DFT results

Al2Au3Sr in Pnma
functional: r2SCAN meta-GGA
shear modulus μ: 31.9 GPa
tensile modulus: 84.8 GPa
Poisson ratio (ν): 0.33
D_calc: 9.68 g/cm³
bulk modulus: 83.2 GPa
A^U: 0.16

Ag2Lu in I4/mmm
functional: r2SCAN meta-GGA
shear modulus μ: 38.3 GPa
tensile modulus: 101 GPa
Poisson ratio (ν): 0.32
D_calc: 10.8 g/cm³
bulk modulus: 91.7 GPa
A^U: 1.4

Bi2Mg2Ba in I4/mmm
functional: r2SCAN+rVV10
shear modulus μ: 17.3 GPa
tensile modulus: 44.6 GPa
Poisson ratio (ν): 0.29
D_calc: 6.26 g/cm³
bulk modulus: 35.7 GPa
A^U: 1.2
measured: Bi2Mg2Ba (Al2CaSi2 type, P-3m1): density = 5.95 g/cm³ (X-ray density)

Zr2MgSc8 in C2/m
functional: r2SCAN meta-GGA
shear modulus μ: 28.1 GPa
tensile modulus: 72.3 GPa
Poisson ratio (ν): 0.29
D_calc: 3.49 g/cm³
bulk modulus: 57.3 GPa
A^U: 2.3

KNOF2 in Pnma
functional: r2SCAN meta-GGA
shear modulus μ: 8.8 GPa
tensile modulus: 22.9 GPa
Poisson ratio (ν): 0.30
D_calc: 2.27 g/cm³
bulk modulus: 17.8 GPa
A^U: 0.84

GdNiGe in Pnma
functional: r2SCAN meta-GGA
shear modulus μ: 58.0 GPa
tensile modulus: 147 GPa
Poisson ratio (ν): 0.27
D_calc: 8.87 g/cm³
bulk modulus: 104 GPa
A^U: 0.25

PtIrMoW in Pmmm
functional: r2SCAN meta-GGA
shear modulus μ: 189 GPa
tensile modulus: 477 GPa
Poisson ratio (ν): 0.26
D_calc: 18.5 g/cm³
bulk modulus: 329 GPa
A^U: 0.84

BaNbP2O8 in C2/m
functional: r2SCAN meta-GGA
shear modulus μ: 33.9 GPa
tensile modulus: 86.4 GPa
Poisson ratio (ν): 0.27
D_calc: 3.97 g/cm³
bulk modulus: 55.0 GPa
A^U: 0.99

BaCrF7 in P21/c
functional: r2SCAN+U
shear modulus μ: 13.5 GPa
tensile modulus: 36.0 GPa
Poisson ratio (ν): 0.33
D_calc: 4.19 g/cm³
bulk modulus: 34.9 GPa
A^U: 0.30

monoclinic cerium orthotantalate
functional: r2SCAN+U
shear modulus μ: 60.7 GPa
tensile modulus: 160 GPa
Poisson ratio (ν): 0.32
D_calc: 7.91 g/cm³
bulk modulus: 141 GPa
A^U: 1.3

Pd2ZrMgSb2 in I-42d
functional: r2SCAN meta-GGA
shear modulus μ: 48.0 GPa
tensile modulus: 125 GPa
Poisson ratio (ν): 0.31
D_calc: 7.46 g/cm³
bulk modulus: 108 GPa
A^U: 0.21

MgZn2-type Re2Zr
functional: r2SCAN meta-GGA
shear modulus μ: 70.8 GPa
tensile modulus: 195 GPa
Poisson ratio (ν): 0.38
D_calc: 14.8 g/cm³
bulk modulus: 267 GPa
A^U: 0.20